At the GGA-PBE level, Y2ScAlO6 [P4/mmm, no. 123] shows a mean atomic volume of 11.6 Å³ per atom.
According to GGA-PBEsol, Fe5Co4Ni [P4/mmm, no. 123] has a crystallographic density D_x of 8.677 g/cc, a mean nearest-neighbor separation of 2.421 Å, a unit-cell parameter a of 2.809 Å, a cell parameter along the c axis of 13.91 Å and a ⟨d⟩ from the Ni site to its 12 NNs of 2.550 Å.
According to SevenNet-l3i5 (machine-learned potential), SnTiC2 [R-3m] has a mean atomic volume of 11.7 Å³ per atom.
At the AM05 level, RuIr3O8 [R-3, no. 148] (remark: doubtful: it includes the strain energy of another functional's geometry) shows a formation enthalpy of -0.76 eV per atom.